Calculated properties

Within r²SCAN+rVV10, W3Se2Te4 (P3m1) (+0.8% uniaxial strain along [1-100]) is found to have a lattice constant a of 3.477 Å, a lattice constant c of 21.50 Å, a density of 9.042 g/cm³, a mean distance to the nearest neighbour of 2.664 Å, a shortest distance from Se to its first shell of neighbours of 2.569 Å and a longest distance from Se to its first shell of neighbours of 2.577 Å.